formula	symmetry	theory	E_form [eV/atom]
Al2Ge	Cmcm	DFT (r2SCAN)	0.1
Ca3ZnCoO6	C2/c	r2SCAN+U	-2.4
Be4SnS4	P3m1	r2SCAN+rVV10	-1.1
SrCuIn5	I4mm	DFT (r2SCAN)	-0.3